Simulation summary

When Rb2CaCe2Se6 (C2/m) is calculated with r²SCAN+rVV10, the magnitude of the Ca quadrupole coupling constant is 0.960 MHz, the position of the highest-frequency peak in the calcium NQR spectrum is 0.204 MHz, the EFG tensor eigenvalue Vzz for Ce is 5.13 ×10²¹ V/m² and the electric field gradient asymmetry η at the cerium nucleus is 0.07.
We ran DFT (r2SCAN) on MnAuSe2 (R-3m) and found that its plasma frequency ωp is 2.39 eV, its r.m.s. Fermi speed is 4.49 ×10⁵ m/s, its interconnect figure of merit ρλ is 40.3 ×10⁻¹⁶ Ω m², its smallest intraband plasma frequency is 0.21 eV, its maximum plasma frequency is 2.93 eV and its resistivity × MFP along the best axis is 27.0 ×10⁻¹⁶ Ω m².
We ran r²SCAN+rVV10 on Cs2PuO2Br4 (P21/c) and found that its hole effective mass along b is 6.2 m0, its hole eff. mass (4° from c) is 7.4 m0 and its hole effective mass at 4° from the normal to the bc plane is 34 m0.
When CrPd2Au (P4/mmm) is calculated with DFT (r2SCAN), the closest Cr–Pd contact distance is 2.78 angstrom and the closest Pd–Au contact distance is 2.78 angstrom.
We ran DFT (r2SCAN) on ordered Cs0.125Rb0.5K0.375F (R-3m) and found that its ΔHf is -2.87 eV atom⁻¹.
We ran DFT (r2SCAN) on Ca3ScSe4 (P4/mmm) and found that its ΔHf is -2.15 eV atom⁻¹.
We ran hybrid DFT (HSE06) on NaIn(IO3)4 (P21/c) and found that its theoretical lowest direct bandgap is 4.61 eV, its theoretical band-gap energy (incl. SOC) is 4.45 eV and its theoretical SOC-corrected minimum direct gap is 4.56 eV.
When CaPtAl2Si (I4mm) is calculated with DFT (r2SCAN), the shear modulus G is 54.4 GPa, the elastic modulus is 138 GPa, the Poisson's ratio is 0.27, the calculated density is 5.70 g cm⁻³, the bulk modulus is 99.2 GPa and the universal anisotropy is 0.09.